Computed values

Task: estimate the HSE result for interstitial Ti in C (space group Fd-3m).
Answer: nearest-neighbor Ti-C distance (charge state +2) 1.72 angstrom, nearest-neighbor Ti-C distance (charge state +1) 1.77 angstrom, nearest-neighbor Ti-C distance (charge state 0) 1.79 angstrom, nearest-neighbor Ti-C distance (charge state -1) 1.81 angstrom and nearest-neighbor Ti-C distance (charge state -2) 1.79 angstrom